{"formula": "Co8Al7W", "sg": "I4/mmm", "case": "close pair", "xc": "r²SCAN+rVV10", "remark": "doubtful: it includes the strain energy of another functional's geometry", "pair binding energy (negative = bound) [eV]": -0.300}
{"formula": "CaIrGaSn", "sg": "No. 36", "xc": "HSE", "N(E) within ~0.4 eV of EF [states/eV per atom]": 0.359}
{"formula": "Zr3Nb4N7", "sg": "Cm", "case": "neutral Zr vacancy (site 1 of 3), 42-atom cell, from the pure elements", "xc": "HSE", "remark": "doubtful: it includes the strain energy of another functional's geometry", "formation energy [eV]": 2.4}
{"formula": "RhPd4Cu5", "sg": "No. 123", "case": "neutral copper-on-palladium antisite (site 1 of 2), supercell size: 40 atoms", "xc": "r²SCAN+rVV10", "N(E) within ~0.4 eV of EF [states/eV per atom]": 0.828, "spin polarization P close to the Fermi level [%]": -21.99, "total magnetic moment per cell [μ_B]": 5.335, "largest local spin magnetic moment μ_spin [μ_B]": 0.959}
{"formula": "MgZnO2", "sg": "No. 51", "xc": "HSE", "atomic volume [Å³ per atom]": 10}
{"formula": "Co4Pd", "sg": "No. 166", "xc": "HSEsol", "calculated E_gap [eV]": 0.0}
{"formula": "Ca3SnSe4", "case": "(110) film, about 12 Å thick ({100} on the underlying cubic axes), with Cd for the outermost Ca", "xc": "GGA-PBEsol", "N(E) within ~0.2 eV of EF [states/eV per atom]": 0.101}
{"formula": "SrNiCu2", "sg": "No. 160", "case": "(11-20) facet, d_slab = 4.1 Å", "xc": "HSE", "N(E) within ~0.2 eV of EF [states/eV per atom]": 0.403}